According to PBEsol ΔSCF on r2SCAN+rVV10 geometries, an N atom (in C4H12NSi; bonded to H, C and Si; accepting an H bond from O, donating an H bond to O) of the adsorbed product of the step O-H* + SiH2(NHtBu)2 → O-SiH2(NHtBu)* + tBuNH2 on α-cristobalite SiO2(101) with 4.9 single silanols per nm² (coverage 0.61 per nm²) (remark: not checked against measurements; the product may have lower forms) has a core-level N 1s binding-energy shift (relative to N bonded to H, C and Si in gaseous SiH2(NHtBu)2) of 0.49 eV.